Calculated properties

At the HSE06 level, BaGaPd [P2₁/c, No. 14] shows a theoretical band gap of 0.0 eV.
According to r2SCAN, NbWCN [Pm] (-1.5% biaxial strain in the (001) plane, other dimensions held) has a theoretical band gap of 0.0 eV.
At the r2SCAN level, Cl₈PbSrZn₂ [I4̄, No. 82] shows a theoretical band gap of 4.8 eV.
According to WC, AuIn₄Ni₂ [R3̄m, No. 166] has a theoretical band gap of 0.0 eV.
At the HSE06 level, Hf2TiO5 [Cmc21] (at 4 GPa) shows a theoretical band gap of 1.5 eV.
According to LAK, HNZr [P4₂/mmc, No. 131] has a theoretical band gap of 0.0 eV.
According to HSE06, Au₂S₄SiZn [Pc, No. 7] has a theoretical band gap of 2.8 eV.
At the HSE06 level, Cd5ZnS5Te [P3m1] shows a theoretical band gap of 0.7 eV.